First-principles data

gaseous ZrF4(C2H4), name: (ethylene)tetrafluorozirconium by ωB97X-D3(BJ) -> largest angle subtended at Zr by two F atoms 116 degrees